Compound & Case & Functional & Remark & Binding energy (positive if bound) relative to interstitial F 7.0 Å into the amorphous InGaZnO4 (Fermi level at the CBM of amorphous InGaZnO4) [eV] \\
\hline
near-interfacial V_O defect with one F atom added, a-SiO$_{2}$ on a-InGaZnO$_{4}$, model #2 & 3.2 Å into the amorphous InGaZnO4 from interface 1 & r2SCAN & one site in one model; includes a wider rearrangement of the stack; not checked against measurements & 3.11 \\